Q: What does r2SCAN shifted to the HSE06 gap give for Tl2MnScO6 in P1?
A: The calculated E_onset − Eg is 0.03 eV, the photon energy at which the direct absorption coefficient reaches 10 μm⁻¹ is 3.48 eV, the optical absorption coefficient for vertical transitions at a wavelength of 589 nm is 4.4 per μm and the maximum theoretical PV efficiency for a 0.5-micrometer-thick absorber (direct absorption only) is 28.8 %.

Q: What does r2SCAN+rVV10 shifted to the HSE06 gap give for UICl2 in Cmcm?
A: The calculated E_onset − Eg is 0.17 eV, the photon energy at which the direct absorption coefficient reaches 10 μm⁻¹ is 2.72 eV, the optical absorption coefficient for vertical transitions at a wavelength of 589 nm is 0.00 per μm and the maximum theoretical PV efficiency for a 0.5-micrometer-thick absorber (direct absorption only) is 13.7 %.

Q: What does r2SCAN+rVV10 shifted to the HSE06 gap give for Rb3NaAg2Bi2 in Pm?
A: The calculated E_onset − Eg is 0.44 eV, the photon energy at which the direct absorption coefficient reaches 10 μm⁻¹ is 1.90 eV, the optical absorption coefficient for vertical transitions at a wavelength of 589 nm is 27 per μm and the maximum theoretical PV efficiency for a 0.5-micrometer-thick absorber (direct absorption only) is 21.6 %.

Q: What does r2SCAN+U shifted to the HSE06 gap give for LuMnO3 in Pnma?
A: The calculated E_onset − Eg is 0.77 eV, the photon energy at which the direct absorption coefficient reaches 10 μm⁻¹ is 2.95 eV, the optical absorption coefficient for vertical transitions at a wavelength of 589 nm is 0.028 per μm and the maximum theoretical PV efficiency for a 0.5-micrometer-thick absorber (direct absorption only) is 6.5 %.

Task: estimate the r2SCAN shifted to the HSE06 gap result for MgZrNi2Sb2 in I-42d.
Answer: calculated E_onset − Eg 0.70 eV, photon energy at which the direct absorption coefficient reaches 10 μm⁻¹ 1.33 eV, optical absorption coefficient for vertical transitions at a wavelength of 589 nm 41 per μm and maximum theoretical PV efficiency for a 0.5-micrometer-thick absorber (direct absorption only) 6.2 %

Task: estimate the r2SCAN shifted to the HSE06 gap result for Ba2NF in I41/amd.
Answer: calculated E_onset − Eg 0.06 eV, photon energy at which the direct absorption coefficient reaches 10 μm⁻¹ 2.10 eV, optical absorption coefficient for vertical transitions at a wavelength of 589 nm 10 per μm and maximum theoretical PV efficiency for a 0.5-micrometer-thick absorber (direct absorption only) 30.6 %

Task: estimate the r2SCAN shifted to the HSE06 gap with spin–orbit coupling result for HfPoSe4 in P2/m.
Answer: calculated E_onset − Eg 0.16 eV, photon energy at which the direct absorption coefficient reaches 10 μm⁻¹ 1.55 eV, optical absorption coefficient for vertical transitions at a wavelength of 589 nm 35 per μm and maximum theoretical PV efficiency for a 0.5-micrometer-thick absorber (direct absorption only) 28.2 %

Task: estimate the r2SCAN shifted to the HSE06 gap result for Li2ScSbSe4 in P2/m.
Answer: calculated E_onset − Eg 0.45 eV, photon energy at which the direct absorption coefficient reaches 10 μm⁻¹ 2.44 eV, optical absorption coefficient for vertical transitions at a wavelength of 589 nm 0.25 per μm and maximum theoretical PV efficiency for a 0.5-micrometer-thick absorber (direct absorption only) 15.2 %